Relaxed structures from a DFT study of Al on C's site at the 90° Shockley partial in C (Fd-3m)

They can include metastable forms and reference structures, such as a clean host or a free molecule. Learned potentials proposed many of the starting structures, and made any amorphous part.

The defect in the dipole's cell (AlC575, net moment 1 μB), relaxed in r2SCAN:
576
Lattice="12.3639 -12.4029 0.0097 13.8274 12.4029 -0.0127 0 0 10.0687" pbc="T T T"
C 12.922 -10.568 0.025
C 14.334 -10.04 0.022
C 9.918 -8.508 0.019
C 14.274 -8.499 0.014
C 11.366 -7.986 0.016
C 15.696 -7.972 0.008
C 6.925 -6.454 0.014
C 11.341 -6.435 0.011
C 8.399 -5.917 0.006
C 12.797 -5.926 0.007
C 12.814 -4.382 0.003
C 5.4 -3.847 0.006
C 9.897 -3.838 0.004
C 22.781 -2.368 0.026
C 9.959 -2.285 0.005
C 19.975 -2.066 0.035
C 2.354 -1.814 0.023
C 11.476 -1.789 0.002
C 24.031 -0.272 0.029
C 2.191 -0.247 0.041
C 11.629 -0.244 0.011
C 22.528 0.24 0.03
C 0.701 0.266 0.029
C 4.979 0.315 0.049
C 13.258 1.805 -0.001
C 22.366 1.804 0.023
C 4.833 1.889 0.008
C 8.999 1.929 0.015
C 19.325 2.212 0.022
C 23.811 2.343 0.014
C 10.433 2.378 0.003
C 19.289 3.808 0.019
C 10.487 3.903 0.002
C 14.823 3.856 -0.001
C 11.934 4.398 0.001
C 16.31 4.359 0
C 20.775 4.366 0.01
C 11.952 5.932 0.004
C 16.322 5.919 0.002
C 9.075 6.44 0.007
C 13.398 6.444 0.002
C 17.792 6.441 0.004
C 9.062 7.953 0.018
C 13.375 7.988 0.005
C 17.767 8.009 0.001
C 10.477 8.491 0.012
C 14.815 8.507 0.004
C 14.748 10.055 0.007
C 11.822 10.564 0.013
Al 19.571 -0.286 0.121
C 8.776 0.447 0.171
C 7.274 0.457 0.842
C 6.947 1.942 1.137
C 17.837 -6.449 1.25
C 7.662 -3.81 1.235
C 16.465 -2.407 1.247
C 7.673 -2.231 1.203
C 17.898 -1.957 1.241
C 9.263 -1.738 1.247
C 17.96 -0.462 1.194
C 13.795 -0.267 1.248
C 15.293 0.233 1.23
C 15.457 1.776 1.245
C 17 2.265 1.245
C 8.328 2.474 1.246
C 5.48 4.452 1.229
C 10.752 -10.575 1.285
C 12.177 -10.047 1.282
C 12.11 -8.501 1.276
C 16.423 -8.476 1.261
C 9.168 -7.995 1.279
C 13.543 -7.984 1.272
C 9.141 -6.432 1.27
C 13.521 -6.445 1.267
C 19.281 -5.964 1.261
C 6.183 -5.934 1.272
C 10.608 -5.915 1.27
C 14.962 -5.938 1.262
C 19.278 -4.468 1.267
C 10.62 -4.359 1.266
C 14.977 -4.409 1.259
C 6.17 -4.344 1.262
C 20.707 -3.956 1.304
C 12.102 -3.859 1.264
C 16.419 -3.927 1.253
C 20.668 -2.44 1.317
C 3.125 -2.321 1.28
C 12.169 -2.313 1.263
C 22.044 -1.87 1.298
C 4.586 -1.761 1.286
C 13.657 -1.812 1.255
C 21.85 -0.314 1.337
C 4.434 -0.201 1.347
C 9.516 -0.189 1.309
C 2.889 0.291 1.31
C 10.974 0.283 1.278
C 24.733 0.258 1.274
C 11.104 1.832 1.264
C 2.712 1.853 1.273
C 12.57 2.33 1.26
C 21.603 2.314 1.295
C 4.1 2.399 1.261
C 17.046 3.828 1.254
C 12.639 3.873 1.259
C 21.534 3.865 1.274
C 8.347 3.959 1.254
C 18.544 4.331 1.272
C 9.785 4.427 1.259
C 14.107 4.379 1.257
C 9.796 5.94 1.264
C 14.125 5.926 1.259
C 18.54 5.922 1.264
C 11.231 6.449 1.261
C 15.587 6.44 1.259
C 11.211 7.981 1.265
C 15.563 7.995 1.261
C 12.638 8.502 1.263
C 17.018 8.527 1.261
C 12.574 10.045 1.265
C 13.991 10.572 1.264
C 13.848 12.142 1.266
C 20.136 1.737 1.378
C 20.347 0.251 1.699
C 7.371 -0.158 2.316
C 17.447 0.162 2.437
C 6.206 2.467 2.434
C 12.928 -10.566 2.541
C 14.338 -10.036 2.539
C 9.924 -8.507 2.54
C 14.278 -8.496 2.531
C 11.37 -7.984 2.535
C 15.7 -7.972 2.525
C 6.925 -6.454 2.533
C 11.343 -6.434 2.529
C 15.684 -6.448 2.521
C 8.397 -5.913 2.525
C 12.799 -5.925 2.526
C 17.121 -5.946 2.514
C 12.817 -4.381 2.522
C 17.131 -4.437 2.515
C 8.397 -4.333 2.513
C 18.571 -3.967 2.519
C 14.279 -3.879 2.518
C 5.432 -3.817 2.525
C 9.892 -3.831 2.525
C 18.587 -2.479 2.524
C 22.801 -2.384 2.539
C 9.943 -2.275 2.528
C 14.346 -2.337 2.514
C 5.388 -2.219 2.517
C 2.347 -1.816 2.534
C 11.47 -1.785 2.527
C 15.81 -1.849 2.504
C 7.02 -1.697 2.451
C 15.949 -0.299 2.488
C 24.071 -0.275 2.531
C 2.187 -0.246 2.545
C 11.622 -0.242 2.54
C 22.591 0.235 2.543
C 0.71 0.267 2.534
C 13.119 0.26 2.522
C 17.704 1.714 2.5
C 13.261 1.805 2.515
C 22.392 1.804 2.545
C 4.809 1.939 2.527
C 8.968 1.878 2.513
C 14.757 2.309 2.508
C 23.825 2.346 2.536
C 10.418 2.355 2.52
C 19.286 3.81 2.548
C 10.479 3.893 2.517
C 14.825 3.856 2.512
C 6.203 3.962 2.47
C 11.931 4.392 2.517
C 16.314 4.359 2.512
C 20.774 4.366 2.533
C 7.633 4.451 2.505
C 7.637 5.95 2.515
C 11.95 5.928 2.518
C 16.325 5.923 2.515
C 9.078 6.44 2.525
C 13.397 6.441 2.517
C 17.799 6.448 2.519
C 9.069 7.949 2.537
C 13.376 7.985 2.519
C 17.777 8.026 2.516
C 10.487 8.482 2.525
C 14.814 8.505 2.519
C 14.746 10.053 2.52
C 11.839 10.558 2.523
C 19.971 -1.939 2.629
C 8.823 0.318 2.55
C 19.318 2.218 2.578
C 5.029 0.443 2.7
C 19.759 -0.437 2.967
C 6.52 0.452 3.377
C 18.174 -0.436 3.586
C 6.85 1.93 3.669
C 5.485 4.45 3.749
C 10.761 -10.578 3.805
C 12.182 -10.048 3.802
C 12.113 -8.501 3.795
C 16.424 -8.468 3.788
C 9.169 -7.997 3.797
C 13.547 -7.982 3.79
C 9.141 -6.434 3.787
C 13.525 -6.441 3.785
C 17.843 -6.444 3.769
C 19.284 -5.953 3.781
C 6.181 -5.934 3.788
C 10.609 -5.916 3.786
C 14.968 -5.931 3.78
C 19.289 -4.45 3.787
C 10.621 -4.361 3.782
C 14.987 -4.399 3.776
C 6.169 -4.347 3.781
C 20.724 -3.957 3.812
C 12.103 -3.859 3.78
C 16.435 -3.907 3.771
C 7.657 -3.81 3.771
C 20.716 -2.451 3.843
C 16.492 -2.378 3.766
C 3.116 -2.33 3.785
C 12.173 -2.314 3.779
C 7.665 -2.227 3.752
C 17.935 -1.923 3.75
C 22.096 -1.888 3.801
C 4.554 -1.762 3.782
C 13.661 -1.81 3.771
C 9.224 -1.738 3.807
C 13.802 -0.264 3.77
C 21.991 -0.305 3.804
C 4.286 -0.193 3.844
C 15.292 0.236 3.751
C 2.841 0.286 3.813
C 10.925 0.29 3.812
C 24.76 0.253 3.788
C 11.096 1.833 3.782
C 15.455 1.782 3.761
C 2.709 1.857 3.791
C 12.569 2.328 3.774
C 16.986 2.274 3.754
C 21.609 2.307 3.815
C 4.101 2.416 3.788
C 8.293 2.393 3.756
C 17.039 3.834 3.767
C 8.33 3.921 3.763
C 12.639 3.873 3.774
C 21.538 3.862 3.794
C 18.536 4.346 3.786
C 9.777 4.408 3.774
C 14.107 4.378 3.772
C 9.793 5.928 3.779
C 14.126 5.924 3.774
C 18.535 5.927 3.779
C 11.233 6.438 3.776
C 15.586 6.438 3.774
C 11.218 7.967 3.779
C 15.562 7.992 3.776
C 12.644 8.495 3.779
C 17.014 8.523 3.775
C 12.585 10.039 3.781
C 14.001 10.569 3.781
C 13.868 12.141 3.782
C 9.37 -0.193 3.854
C 20.155 1.727 3.879
C 20.543 0.167 4.057
C 6.427 -0.179 4.832
C 17.541 0.194 4.933
C 14.28 -8.493 5.049
C 15.702 -7.964 5.043
C 6.922 -6.456 5.049
C 11.342 -6.436 5.046
C 15.688 -6.438 5.038
C 8.396 -5.92 5.041
C 12.799 -5.924 5.043
C 17.128 -5.934 5.029
C 12.817 -4.379 5.038
C 17.145 -4.415 5.031
C 8.4 -4.344 5.029
C 14.282 -3.875 5.033
C 18.591 -3.93 5.04
C 5.399 -3.846 5.04
C 9.896 -3.839 5.039
C 18.631 -2.4 5.044
C 22.824 -2.418 5.05
C 5.339 -2.291 5.031
C 9.958 -2.285 5.04
C 14.351 -2.331 5.028
C 11.475 -1.788 5.035
C 15.823 -1.837 5.016
C 6.794 -1.723 4.963
C 15.99 -0.293 4.981
C 24.101 -0.283 5.048
C 11.629 -0.243 5.044
C 22.659 0.194 5.035
C 13.117 0.26 5.027
C 17.704 1.738 4.995
C 13.259 1.806 5.03
C 4.834 1.889 5.042
C 9 1.928 5.048
C 14.754 2.311 5.024
C 6.208 2.447 4.966
C 10.434 2.377 5.036
C 19.274 3.821 5.046
C 10.488 3.902 5.034
C 14.822 3.857 5.029
C 6.199 3.951 4.998
C 7.632 4.441 5.019
C 11.935 4.397 5.034
C 16.309 4.359 5.029
C 20.763 4.36 5.045
C 7.638 5.943 5.025
C 11.954 5.93 5.036
C 16.321 5.92 5.033
C 9.08 6.434 5.039
C 13.4 6.442 5.035
C 17.79 6.444 5.036
C 13.379 7.984 5.038
C 17.766 8.01 5.034
C 10.499 8.465 5.038
C 14.818 8.505 5.038
C 14.752 10.052 5.041
C 11.855 10.545 5.042
C 12.931 -10.566 5.062
C 14.34 -10.037 5.058
C 9.919 -8.515 5.057
C 11.368 -7.987 5.053
C 20.076 -1.94 5.14
C 2.357 -1.815 5.057
C 2.197 -0.247 5.077
C 0.715 0.266 5.066
C 4.979 0.315 5.084
C 22.387 1.771 5.066
C 19.27 2.237 5.062
C 23.822 2.337 5.057
C 9.074 7.943 5.052
C 8.776 0.447 5.204
C 20.412 -0.457 5.45
C 7.274 0.457 5.876
C 7.672 -2.231 6.237
C 21.906 -0.444 6.17
C 18.078 -0.327 6.225
C 6.948 1.942 6.171
C 10.761 -10.581 6.32
C 12.182 -10.048 6.318
C 12.112 -8.502 6.31
C 16.425 -8.474 6.295
C 9.154 -8.018 6.311
C 13.546 -7.982 6.306
C 9.131 -6.443 6.303
C 13.525 -6.44 6.3
C 17.84 -6.446 6.282
C 19.283 -5.964 6.291
C 6.18 -5.932 6.305
C 10.604 -5.922 6.304
C 14.969 -5.929 6.295
C 19.288 -4.466 6.298
C 10.617 -4.362 6.3
C 14.987 -4.395 6.29
C 6.168 -4.343 6.295
C 20.72 -3.978 6.337
C 12.1 -3.859 6.297
C 16.438 -3.901 6.285
C 7.661 -3.81 6.269
C 16.496 -2.364 6.277
C 3.125 -2.322 6.315
C 12.168 -2.313 6.295
C 17.943 -1.889 6.277
C 22.114 -1.944 6.311
C 4.586 -1.762 6.321
C 13.657 -1.81 6.286
C 9.262 -1.738 6.281
C 13.796 -0.264 6.278
C 9.516 -0.189 6.342
C 15.292 0.239 6.257
C 24.752 0.249 6.308
C 2.89 0.291 6.348
C 10.974 0.284 6.311
C 11.105 1.833 6.298
C 15.453 1.783 6.277
C 2.713 1.853 6.309
C 21.55 2.225 6.314
C 12.571 2.331 6.293
C 16.982 2.275 6.277
C 4.101 2.4 6.296
C 8.329 2.473 6.279
C 17.036 3.835 6.287
C 21.5 3.826 6.302
C 12.64 3.874 6.293
C 8.348 3.956 6.287
C 18.532 4.35 6.301
C 9.787 4.424 6.292
C 14.107 4.379 6.291
C 5.482 4.453 6.261
C 9.8 5.933 6.297
C 14.126 5.926 6.294
C 18.533 5.929 6.295
C 11.235 6.442 6.297
C 15.586 6.439 6.294
C 11.22 7.97 6.302
C 15.563 7.994 6.296
C 12.645 8.495 6.299
C 17.018 8.527 6.296
C 12.585 10.035 6.301
C 13.998 10.568 6.302
C 13.857 12.14 6.306
C 20.717 -2.485 6.372
C 4.434 -0.201 6.383
C 19.516 0.15 6.444
C 19.9 1.703 6.352
C 7.37 -0.158 7.35
C 17.119 -5.949 7.543
C 17.129 -4.44 7.543
C 8.395 -4.334 7.546
C 18.568 -3.977 7.543
C 14.277 -3.879 7.548
C 18.583 -2.491 7.54
C 14.344 -2.336 7.541
C 15.804 -1.845 7.531
C 7.02 -1.697 7.485
C 15.934 -0.291 7.517
C 24.04 -0.286 7.541
C 17.394 0.179 7.482
C 22.528 0.205 7.518
C 22.36 1.773 7.549
C 8.968 1.878 7.548
C 14.754 2.311 7.544
C 6.206 2.465 7.468
C 14.823 3.858 7.549
C 6.202 3.959 7.502
C 7.633 4.448 7.537
C 16.31 4.361 7.55
C 7.637 5.944 7.546
C 12.926 -10.568 7.577
C 14.337 -10.037 7.575
C 9.913 -8.518 7.567
C 14.277 -8.497 7.565
C 11.364 -7.99 7.566
C 15.7 -7.974 7.557
C 6.921 -6.456 7.562
C 11.34 -6.438 7.561
C 15.683 -6.449 7.552
C 8.394 -5.916 7.557
C 12.797 -5.927 7.558
C 12.815 -4.382 7.553
C 5.431 -3.817 7.56
C 9.89 -3.832 7.558
C 22.81 -2.397 7.58
C 9.942 -2.275 7.561
C 5.387 -2.22 7.552
C 19.971 -1.959 7.641
C 2.346 -1.817 7.572
C 11.468 -1.785 7.56
C 2.184 -0.247 7.585
C 11.621 -0.242 7.573
C 0.703 0.265 7.575
C 8.823 0.318 7.585
C 13.116 0.261 7.553
C 17.665 1.737 7.558
C 13.26 1.806 7.55
C 4.809 1.938 7.561
C 19.257 2.264 7.587
C 23.808 2.331 7.555
C 10.419 2.355 7.554
C 19.265 3.828 7.571
C 10.48 3.892 7.553
C 11.931 4.392 7.553
C 20.762 4.362 7.559
C 11.951 5.928 7.556
C 16.323 5.923 7.552
C 9.082 6.429 7.557
C 13.397 6.441 7.555
C 17.797 6.449 7.555
C 9.074 7.929 7.57
C 13.375 7.984 7.558
C 17.776 8.026 7.552
C 10.491 8.473 7.567
C 14.814 8.505 7.557
C 14.745 10.052 7.559
C 11.84 10.552 7.56
C 5.028 0.442 7.735
C 19.677 -0.457 7.838
C 6.52 0.451 8.411
C 18.106 -0.494 8.604
C 20.516 0.281 8.75
C 6.85 1.93 8.704
C 10.738 -10.581 8.833
C 12.171 -10.053 8.832
C 12.106 -8.505 8.826
C 16.421 -8.472 8.821
C 9.167 -7.994 8.825
C 13.541 -7.986 8.823
C 17.837 -6.453 8.8
C 9.141 -6.433 8.818
C 13.52 -6.446 8.817
C 19.28 -5.965 8.809
C 6.181 -5.935 8.822
C 10.608 -5.916 8.818
C 14.961 -5.939 8.812
C 19.279 -4.471 8.813
C 10.62 -4.361 8.815
C 14.977 -4.41 8.806
C 6.169 -4.348 8.815
C 20.717 -3.977 8.827
C 12.102 -3.86 8.813
C 16.419 -3.927 8.8
C 7.657 -3.811 8.804
C 16.465 -2.404 8.789
C 3.115 -2.331 8.822
C 12.17 -2.315 8.811
C 7.665 -2.228 8.786
C 17.893 -1.978 8.771
C 22.051 -1.874 8.832
C 4.554 -1.763 8.817
C 13.656 -1.812 8.803
C 9.224 -1.738 8.841
C 13.792 -0.266 8.803
C 21.906 -0.289 8.802
C 15.272 0.235 8.782
C 2.839 0.285 8.849
C 10.925 0.29 8.847
C 24.703 0.254 8.823
C 11.095 1.833 8.818
C 15.445 1.782 8.805
C 20.153 1.765 8.802
C 2.707 1.856 8.826
C 12.568 2.328 8.81
C 16.975 2.276 8.804
C 21.601 2.327 8.819
C 4.099 2.414 8.822
C 8.293 2.393 8.79
C 17.036 3.835 8.812
C 8.33 3.921 8.798
C 12.638 3.873 8.811
C 21.537 3.87 8.816
C 18.534 4.344 8.824
C 5.482 4.445 8.781
C 9.776 4.408 8.81
C 14.106 4.378 8.809
C 9.791 5.928 8.816
C 14.125 5.925 8.812
C 18.535 5.926 8.818
C 11.23 6.442 8.817
C 15.585 6.438 8.812
C 11.211 7.975 8.822
C 15.561 7.992 8.812
C 12.637 8.5 8.819
C 17.013 8.522 8.811
C 12.574 10.046 8.821
C 13.992 10.572 8.82
C 13.843 12.139 8.82
C 20.683 -2.479 8.861
C 4.285 -0.194 8.879
C 9.37 -0.193 8.889
C 6.428 -0.179 9.866
C 15.805 -1.859 10.048
C 6.795 -1.723 9.998
C 15.952 -0.312 10.013
C 17.479 0.16 9.985
C 17.707 1.717 10.047
C 6.208 2.447 10.001
C 6.197 3.951 10.032
C 15.678 -6.453 10.072
C 17.112 -5.956 10.062
C 17.118 -4.454 10.062
C 8.401 -4.343 10.062
C 18.548 -3.99 10.067
C 14.275 -3.883 10.067
C 18.572 -2.511 10.06
C 5.34 -2.292 10.065
C 14.341 -2.34 10.061
C 13.114 0.259 10.064
C 14.751 2.31 10.063
C 7.631 4.441 10.054
C 7.635 5.943 10.061
